{"formula": "m-HfO2", "case": "(N_O + V_O) complex, at O sites with 4 Hf neighbors (average 2.20 Å) and 3 Hf neighbors (average 2.08 Å), spin moment 0 μB in the +1 charge state and 1 μB in the 0 charge state", "xc": "HSE06 hybrid DFT", "mass-weighted displacement ΔQ between the charge states (+1/0) [amu^½ Å]": 3.46, "largest displacement of an atom between the charge states (+1/0) [Å]": 0.17}
{"formula": "isolated slab with 6 metal-atom layers built from bulk antipolar Pbca Hf0.5Zr0.5O2 in the (001) orientation", "case": "indices based on a 10.0 × 5.2 × 5.1 Å unit cell, layered Hf/Zr ordering, 2 adsorbed HF per face, 53 Å² surface cell", "xc": "PBEsol on r2SCAN+rVV10 geometries", "remark": "not checked against measurements", "surface energy (mean of both faces, relative to the crystal and free HF at 0 K) [J/m²]": 0.15, "energy relative to the bulk monoclinic (P21/c) phase and free HF at 0 K [meV per cation]": 83.2, "energy of the crystal that it was cut from relative to the bulk monoclinic (P21/c) phase [meV per cation]": 41.1}
{"formula": "the reaction 1/4 ZrSi2(s) + SiH3Cl(g) → 3/2 Si(s) + 1/4 ZrCl4(g) + 3/2 H2(g)", "xc": "RPBE//rev-vdW-DF2", "remark": "this method missed its lab check, putting depositions too far uphill", "electronic reaction energy [eV]": -0.22, "reaction free energy with each gas at 1 bar (200 °C) [eV]": -0.58, "reaction free energy with each gas at 1 bar (300 °C) [eV]": -0.64, "reaction free energy with each gas at 1 bar (400 °C) [eV]": -0.71}
{"formula": "reaction Si3H8* → SiH3SiH2* + SiH3* on Ru/Si-terminated CsCl-type RuSi(110) precovered with 7.2 Cl per nm²", "case": "in-plane cell area 0.97 nm²", "xc": "optB88-vdW//rev-vdW-DF2", "remark": "the same calculation in rev-vdW-DF2 missed its lab check on clean surfaces' barriers; the surface itself rearranges; the layer rearranges into a higher form than its reference, and a lower one may exist; it may split as it lands; only an estimate, as no saddle converged", "activation barrier from the adsorbed reactant [eV]": 0.69}
{"formula": "α-cristobalite SiO2(101) with 4.9 single silanols per nm²", "case": "O atom (in C4H10GaO3; bonded to 2 O) of the adsorbed product of the step O-GaEt2* + O3 → O-GaEt(OOOEt)* (earlier: GaEt3 binds at O-H and loses Et as C2H6), coverage 0.61 per nm²", "xc": "PBEsol ΔSCF on r2SCAN+rVV10 geometries", "remark": "not checked against measurements; the product may have lower forms; less sure, as electrons probably drifted into a level that the hole pulls down", "core-level O 1s binding-energy shift (relative to O bonded to 2 O in gaseous O3) [eV]": -7.31}
{"formula": "amorphous In-Ga-Zn oxide (In:Ga:Zn = 2:1:2)", "case": "O atom (bonded to 1 In, 1 Ga and 1 Zn; 2.76 Å from the defect) at an O vacancy (charge +2; the missing O was bonded to 1 In, 1 Ga and 1 Zn; nearest metals Ga at 1.9 Å, Zn at 2.0 Å, In at 2.6 Å, Ga at 3.3 Å and Ga at 3.3 Å)", "xc": "r2SCAN meta-GGA", "remark": "not checked against measurements; a learned potential made the glass; includes a lasting rearrangement of the glass; without the cell's charged background, about 0.2 eV higher per unit of positive charge; with the core hole its sign may differ", "initial-state O 1s binding-energy shift (relative to its element's mean in the defect-free film) [eV]": 0.31, "initial-state O 1s binding-energy shift (relative to the same atom without the defect) [eV]": 0.11}
{"formula": "hexagonal La2O3", "case": "diffusion of interstitial S, path: the lowest for long-range travel within one plane, charge +2", "xc": "r2SCAN meta-GGA", "remark": "a rival form or path lies close; not checked against measurements", "migration barrier at a hydrostatic volume change of -1.5% [eV]": 1.458, "migration barrier at a hydrostatic volume change of +1.5% [eV]": 1.250, "migration barrier at -2% biaxial strain in the (001) plane [eV]": 1.311, "migration barrier at +2% biaxial strain in the (001) plane [eV]": 1.340, "migration barrier at -1% strain under uniaxial stress along [100] in the most favourable orientation [eV]": 1.401, "migration barrier at +1% strain under uniaxial stress along [100] in the most favourable orientation [eV]": 1.305}
{"formula": "an O vacancy with 2 N in place of 2 O beside it near the interface of amorphous HfO2 on monolayer WS2", "case": "1.1 Å into the amorphous HfO2 from interface 1", "xc": "HSE06+D3(BJ)", "remark": "one site in one model; the defect moves or rebonds away from this site; a lower structure may be missing; involves a charge at which two N have bonded as N2 or its anion; not checked against measurements", "passivation reaction energy (negative if exothermic) exchanging atoms with N2 molecules and O2 molecules (Fermi level at mid-gap of monolayer WS2) [eV]": 7.35}
{"formula": "a shorted capacitor of polar (Pca21) HfO2 (001) between W(110) electrodes", "case": "8 cation planes thick, bcc W strained to fit the film, abrupt single-domain model, polarization counted from cubic fluorite, with 1/2 O added and 1/2 H added for each outermost cation at its top interface, polarized toward the top interface", "xc": "PBEsol on r2SCAN+rVV10 geometries", "remark": "not checked against measurements", "out-of-plane electric field in the film (negative if it opposes the polarization) [MV/cm]": 1.4}
{"formula": "aqueous F⁻-assisted H2O2 oxidation of the Si-Si bond of SiH(SiH3)F-SiH3, a cluster model for silicon", "case": "3 more explicit waters, c(etchant) = 1 mol/L, etchant preassembled, oxidation in multiple steps", "xc": "ωB97M-V/SMD//B3LYP-D4", "remark": "this method missed its lab check", "Gibbs energy barrier at 25 °C (largest rise from the reactants or any minimum reached first, even off the path) [kJ/mol]": 53.2, "log10 of the Eyring rate per bond in s⁻¹ (25 °C, 1 mol/L of preassociated etchant)": 3.5}
{"formula": "Al2MgO4 spinel", "case": "substitutional vanadium on the Al site", "xc": "HSE06 hybrid DFT", "remark": "less sure for a partly filled d or f shell; the host's gap may be too narrow; this method missed its lab check", "transition level above valence band (+2/+1) [eV]": 1.00, "transition level below conduction band (+2/+1) [eV]": 6.18, "transition level above valence band (+1/0) [eV]": 2.73, "transition level below conduction band (+1/0) [eV]": 4.45, "transition level above valence band (0/-1) [eV]": 5.07, "transition level below conduction band (0/-1) [eV]": 2.11}
{"formula": "amorphous oxide of In and Zn in the atomic ratio 1:5", "case": "O atom (neighbours Zn at 1.95 Å (which has 4 O), Zn at 1.98 Å (4 O), In at 2.13 Å (5 O), In at 2.28 Å (5 O); 2.48 Å from the defect) at an O vacancy (charge 0; the missing O was bonded to 2 In and 2 Zn; nearest metals Zn at 1.7 Å, In at 1.9 Å, In at 2.3 Å, Zn at 2.3 Å and Zn at 2.9 Å)", "xc": "HSE06 ΔSCF on r2SCAN geometries", "remark": "not checked against measurements; a learned potential made the glass; it may ionize in a larger cell", "core-level O 1s binding-energy shift (relative to its element's mean in the defect-free film) [eV]": 0.17}